Calculated properties

Formula & Symmetry & System & Method & Remark & Volume [Å3/atom] \\
\hline
MnCaSe₂ & R3̄m, rhombohedral & - & GGA-PBEsol & not the ground state & 22.1 \\
InBNP & P3m1, trigonal & at 5 gigapascals & MS1 & - & 13.4 \\